DFT results

When RuCp2 adsorbed on zinc-blende ZnS(110), with one H2S for each top Zn, a third of them split into SH and H (coverage 0.82 per nm², intact) is calculated with r2SCAN+rVV10 (remark: the surface is metastable, as it has a lower form), the shortest nonbonded Ru···H distance between adsorbate Ru and surface H is 2.71 angstrom and the largest Δr(Ru–C) upon adsorption is 0.018 angstrom.